Zn3S2Te (Imm2, no. 44) / HSE / calculated band gap 2.09 eV
YHBrI (R3m, no. 160), two-dimensional (2D) nanosheet, 3 layers thick / rev-vdW-DF2 / calculated band gap 2.88 eV
Mg3Y3Au2Cu (P-62m, no. 189) / r2SCAN+SOC / calculated band gap 0.00 eV
Ag4Cu, (0001)-cut slab, film thickness ~11 Å, {111}-oriented with respect to the parent cubic axes, Au in place of the outermost Ag / DFT-LDA / calculated band gap 0.00 eV
K2MgH4 (I4/mmm), (001) surface, 6.7 Å film / HSE / calculated band gap 3.53 eV
Au8InSn2 (C2/m, no. 12), (100) facet, t_film = 7.4 Å / DFT-LDA / calculated band gap 0.00 eV
Hf6In2N (P-3m1, no. 164), (0001) facet, t_film = 5.1 Å / r2SCAN+SOC / calculated band gap 0.00 eV
VO2 (I4/m, no. 87), (100) facet, t_film = 15.0 Å / HSE (remark: doubtful) / calculated band gap 0.35 eV; vs measured: bulk VO2 (P21/c): band gap = 0.6 eV